r2SCAN gives LaY3Lu2N6 in C2 (remark: doubtful: the cell and its end members may not have kept one structure) an energy of mixing from LaY5N6 and LaLu5N6 in the C2/m structure of 6.646 meV/atom.